compound & system & functional & remark & Hf 4f7/2 relative binding energy (substrate line set to zero) [eV] & ΔBE_initial(Hf 4f7/2) vs. substrate peak [eV] & ΔBE_final(Hf 4f7/2) vs. substrate peak [eV] \\
\hline
HfO$_2$($\bar{1}$11) (monoclinic, clean surface) & surface Hf atom (bonded to 6 O, and to I of the adsorbate; 1.3 Å below the adsorbate-free surface's top heavy atom) beside reacted HI (split into I (on Hf) and H (on O)), coverage = 0.76/nm2 & r2SCAN ΔSCF on r2SCAN+rVV10 geometries & its lab check passed, but had no case like this; other products may be lower; less sure for a transition metal in a compound & 0.01 & 0.07 & -0.06 \\